Calculations on the (001) surface of NdY3S6 in P21/m (10.6 Å film) with r2SCAN yield a magnetic moment of 0.3 μB per atom.

With LDA, we obtain for a 2D form of VSn3SSe7 in Pm (layer count 1) a magnetic moment of 0.1 μB per atom.